DFT results

With HSE, we obtain for VMnFeSn (F-43m, #216) a lowest q = 0 optical phonon frequency ν_opt (minus sign if imaginary) of 179.5 1/cm.

Calculations on TiRuTe (F-43m, #216) with WC yield a calculated direct gap Eg,dir of 1.307 eV.

With GGA-PBEsol, we obtain for TiNiSb (F-43m, #216) a room-temperature resistivity of 51.6 uOhm cm.

Calculations on SrRhP (P6₃/mmc, #194) with vdW-DF3-opt2 yield a formation energy of -0.95 eV per atom.

Calculations on Nb₅Ru (P4/mmm, #123) (-0.8% uniaxial strain along [100]) with mBEEF yield a density of electronic states g(E) within roughly 0.2 eV on either side of the Fermi level of 0.745 states/eV per atom, a strain-induced change in total energy of 0.792 meV atom⁻¹ and a uniaxial stress (+ tensile, − compressive) of -1.559 GPa.

Calculations on ordered AlOI₀.₇₅Br₀.₂₅ (Cm, #8) (on the lattice of Sc4O4I3Br) with BEEF-vdW yield a calculated band-gap energy of 1.56 eV.

With r2SCAN+rVV10, we obtain for Sn₃Ge₃Se₂Te₄ (Cm, #8) (at 1.5 GPa) a mean atomic volume of 27.1 Å³/atom.

Calculations on LaTi₂TaO₈ (I-4m2, #119) with r²SCAN (remark: doubtful) yield a κph(300 K) perpendicular to the c axis of 2.712 W/mK.